First-principles data

At the DFT-PBEsol level, a (100)-oriented surface of titanium ruthenium silicide Ti2RuSi2 (P4/mbm) (slab thickness = 6.1 Å) shows a work function of 4.4 eV. According to BEEF-vdW, the (10-10) surface of Ni7Cu2 (P-62m) (17.6 Å film) has a work function of 5.1 eV. According to DFT (LDA), a (110)-oriented surface of MnPd4Cu4 intermetallic (I4/mmm) (slab thickness = 11.1 Å) has a work function of 5.2 eV. At the DFT-r2SCAN level, the (11-20) surface of CaLa2P (R-3m) (8.0 Å film) shows a work function of 2.7 eV. According to optPBE-vdW, a (001)-oriented surface of ScPtAl intermetallic (Pnma) (slab thickness = 11.3 Å) has a work function of 3.8 eV. According to DFT-PBEsol, a HfWSi2C4(11-20) slab (P3m1) (slab thickness = 6.4 Å) has a work function of 4.1 eV. At the DFT-PBEsol level, a (100)-oriented surface of Sr2CaZn9 intermetallic (C2/m) (slab thickness = 9.0 Å) shows a work function of 3.0 eV. At the DFT-r2SCAN level, the (100) surface of Au3Cu (I4/mmm) (9.9 Å film) shows a work function of 4.9 eV. At the DFT-r2SCAN level, a (010)-oriented surface of Mg2La3Au3Sn intermetallic (Amm2) (slab thickness = 19.6 Å) shows a work function of 3.0 eV. At the DFT-HSE06 level, a (311)-oriented surface of La2NiGa6 intermetallic (Fm-3m) (slab thickness = 10.6 Å) shows a work function of 3.7 eV. According to DFT-PBEsol, a (001)-oriented surface of VFe2Pt2 intermetallic (C2/m) (slab thickness = 8.5 Å) (remark: doubtful) has a work function of 4.8 eV. According to vdW-DF-C09, a (010)-oriented surface of Au4CuGa intermetallic (Cmmm) (slab thickness = 10.9 Å) has a work function of 4.9 eV.